Simulation summary

| crystal | symmetry | case | method | remark | result |
|---|---|---|---|---|---|
| Co6Pd | R-3m | Ir substituting for Co (site 1 of 3), 4.17% Ir | r2SCAN | - | density of states within about 0.4 eV of the Fermi level 0.832 states/eV per atom; spin polarisation near the Fermi level -64.97 %; net spin moment of the cell 43.92 μB; largest spin moment on one atom 1.959 μB |
| hexagonal Co-Pt-Ni compound CoPtNi₆ | P6̄m2, No. 187 | neutral H at an interstitial site, 24-atom host supercell | rev-vdW-DF2 | - | density of states within about 0.4 eV of the Fermi level 1.488 states/eV per atom; spin polarisation near the Fermi level -62.14 %; net spin moment of the cell 16.91 μB; largest spin moment on one atom 1.841 μB |
| triclinic TiMo₃Se₃Te₅ | P1, No. 1 | neutral Te vacancy (site 1 of 5), 24-atom host supercell | HSE06 | - | density of states within about 0.4 eV of the Fermi level 0.288 states/eV per atom |
| tetragonal ZrWCoSi₂ (zirconium tungsten cobalt silicide) | I4̄m2, No. 119 | neutral Si vacancy, 25-atom host supercell | PBEsol | - | density of states within about 0.4 eV of the Fermi level 0.830 states/eV per atom; net spin moment of the cell 0.000 μB; largest spin moment on one atom 0.000 μB |
| V4C2Si | Cmcm | - | r2SCAN | - | density of states within about 0.4 eV of the Fermi level 0.561 states/eV per atom |
| CsCl-type iron monoaluminide | - | Ru-on-Fe substitution, 1 out of 16 | r2SCAN | doubtful | density of states within about 0.4 eV of the Fermi level 0.718 states/eV per atom; spin polarisation near the Fermi level -63.29 %; net spin moment of the cell 17.73 μB; largest spin moment on one atom 2.181 μB |
| TaPd9Zn2 | P4/mmm | neutral Pd-on-Ta antisite, 48-atom cell | PBEsol | - | density of states within about 0.4 eV of the Fermi level 0.822 states/eV per atom |
| rhombohedral Ba-Pd-Cu compound Ba₈Pd₃Cu | R3̄m, No. 166 | Li-on-Pd substitution, 1 out of 6 | r²SCAN+D3(BJ)-ATM | - | density of states within about 0.4 eV of the Fermi level 0.861 states/eV per atom |
| Nb5MoC3N3 | P3m1 | neutral C-on-N antisite (site 1 of 3), 48-atom cell | PBEsol | - | density of states within about 0.4 eV of the Fermi level 0.389 states/eV per atom |
| tetragonal Nb₂Te (niobium telluride) | P4/nmm, No. 129 | - | rev-vdW-DF2 | - | density of states within about 0.4 eV of the Fermi level 0.679 states/eV per atom |
| Rh2CuAl | P4/mmm | - | AM05 | - | density of states within about 0.4 eV of the Fermi level 0.842 states/eV per atom |
| cubic U-Pt-Sn compound U₃Pt₃Sn₄ | I4̄3d, No. 220 | - | PBEsol | not the ground state | density of states within about 0.4 eV of the Fermi level 2.072 states/eV per atom; spin polarisation near the Fermi level 45.24 %; largest spin moment on one atom 0.907 μB |